GFN1-xTB (tight binding) gives W₃NbS₇Se [Pm, monoclinic] (+1.5% uniaxial strain along [010]) a DOS near E_F (about ±0.4 eV) of 0.329 states/eV per atom, an E(ε) − E(0) of 1.974 meV per atom and a uniaxial stress (tension positive) of 2.301 GPa. rev-vdW-DF2 predicts that Sn2WMoS8 [Pmm2] (-4.5% biaxial strain in the (100) plane, other dimensions held) has a DOS near E_F (about ±0.4 eV) of 0.346 states/eV per atom. GGA-PBE predicts that Ni₉PtFeMn [Amm2, orthorhombic] has a DOS near E_F (about ±0.4 eV) of 1.139 states/eV per atom, a spin polarization near the Fermi level of -36.50 % and a maximum local spin moment of 3.253 Bohr magnetons. r²SCAN+SOC predicts that Cu₃Ba₂LuO₆ [P4/mmm, tetragonal] (-2.4% biaxial strain in the (001) plane) (remark: doubtful: the average over energy may be far from the value at the Fermi level itself, and can even change the other way) has a DOS near E_F (about ±0.4 eV) of 0.225 states/eV per atom. r²SCAN gives AlIn₂N₂Sb [Pm, monoclinic] a DOS near E_F (about ±0.4 eV) of 0.238 states/eV per atom. PBE+D3(BJ) predicts that Sn₃VS₈ [P2/m, monoclinic] (-2.4% uniaxial strain along [010]) has a DOS near E_F (about ±0.4 eV) of 0.307 states/eV per atom, a spin polarization near the Fermi level of 45.83 %, a maximum local spin moment of 0.719 Bohr magnetons, an E(ε) − E(0) of 4.560 meV per atom and a uniaxial stress (tension positive) of -2.950 GPa. GGA-PBEsol gives V₇Ta₃Ge₆ [P6̄2m, hexagonal] (+3% biaxial strain in the (10-10) plane) a DOS near E_F (about ±0.4 eV) of 0.765 states/eV per atom, an E(ε) − E(0) of 28.34 meV per atom and a ⟨σ_∥⟩ (tension positive) of 10.10 GPa. WC gives Zr₁₀SiAsSb₆ [P3̄1m, trigonal] (+2% uniaxial strain along [0001]) a DOS near E_F (about ±0.4 eV) of 0.505 states/eV per atom. GGA-PBE predicts that SnZrSe₄ [Imma, orthorhombic] (+2% biaxial strain in the (100) plane, other dimensions held) has a DOS near E_F (about ±0.4 eV) of 0.309 states/eV per atom, an E(ε) − E(0) of 4.359 meV per atom and a ⟨σ_∥⟩ (tension positive) of 1.209 GPa. GGA-PBEsol gives Zr₂CN [P4/mmm, tetragonal] a DOS near E_F (about ±0.4 eV) of 0.257 states/eV per atom and a total-energy difference E − E(ordered Pmmn) of -1.213 meV per atom. LAK gives Ti₂CN [P3m1, trigonal] a DOS near E_F (about ±0.4 eV) of 0.292 states/eV per atom. rVV10 predicts that WAu₈SSe₆ [P3m1, trigonal] (on the lattice of In8WSSe6) has a DOS near E_F (about ±0.4 eV) of 0.760 states/eV per atom. GGA-PBEsol predicts that TaHfVC₃ [P3̄m1, trigonal] (P-3m1 order with 0% unlike pairs) has a DOS near E_F (about ±0.4 eV) of 0.319 states/eV per atom. GGA-PBE gives Sn₇Ir₅ [I4mm, tetragonal] (+3% uniaxial strain along [001]) (remark: doubtful) a DOS near E_F (about ±0.4 eV) of 0.372 states/eV per atom. GGA-PBE predicts that AlMoTi₂C₂ [P6₃mc, hexagonal] (-3% biaxial strain in the (11-20) plane, other dimensions held) has a DOS near E_F (about ±0.4 eV) of 0.336 states/eV per atom, an E(ε) − E(0) of 34.11 meV per atom and a ⟨σ_∥⟩ (tension positive) of -15.56 GPa. GGA-PBEsol predicts that Pt₂Ge [Pnma, orthorhombic] (on the lattice of Co2Ge) has a DOS near E_F (about ±0.4 eV) of 0.307 states/eV per atom. PBE+D3(BJ) gives WMoTe4 [Pmn21] (+1% biaxial strain in the (001) plane, other dimensions held) (remark: doubtful: the cells may differ in a second way, such as a distortion that only some of them made, so their differences needn't come from the stated change) a DOS near E_F (about ±0.4 eV) of 0.341 states/eV per atom, an E(ε) − E(0) of 3.394 meV per atom and a ⟨σ_∥⟩ (tension positive) of 1.807 GPa. PBE+D2 predicts that SiNb₂N₃ [P3̄m1, trigonal] has a DOS near E_F (about ±0.4 eV) of 0.333 states/eV per atom. GGA-PBE predicts that CoFe₅B₆ [Amm2, orthorhombic] (+2.4% biaxial strain in the (100) plane) has a DOS near E_F (about ±0.4 eV) of 0.737 states/eV per atom, a spin polarization near the Fermi level of -41.04 %, a maximum local spin moment of 1.606 Bohr magnetons and a ⟨σ_∥⟩ (tension positive) of 7.965 GPa. GGA-PBE gives Ti2NbAl9 [C2/m] a DOS near E_F (about ±0.4 eV) of 0.364 states/eV per atom. r²SCAN predicts that Ti₆Nb₂Si₇Ge [Pmmm, orthorhombic] (+1.5% shear strain between [100] and [010]) has a DOS near E_F (about ±0.4 eV) of 0.550 states/eV per atom, an E(ε) − E(0) of 0.725 meV per atom and a shear stress of 1.046 GPa. GFN1-xTB (tight binding) gives Mo3ReS8 [P-6m2] (+2% uniaxial strain along [11-20]) a DOS near E_F (about ±0.4 eV) of 0.199 states/eV per atom, an E(ε) − E(0) of 2.353 meV per atom and a uniaxial stress (tension positive) of 2.130 GPa. optB88-vdW gives Al₂Nb₃TiC₂ [P3̄m1, trigonal] a DOS near E_F (about ±0.4 eV) of 0.378 states/eV per atom. GFN1-xTB (tight binding) gives SbB7N8 [Imm2] a DOS near E_F (about ±0.4 eV) of 0.175 states/eV per atom.